DFT results

monoclinic Cd₂Si₂P₃As (C2) by DFT (PBEsol) (remark: without LO-TO splitting) -> maximum zone-center phonon frequency (no LO-TO splitting) 474 cm^-1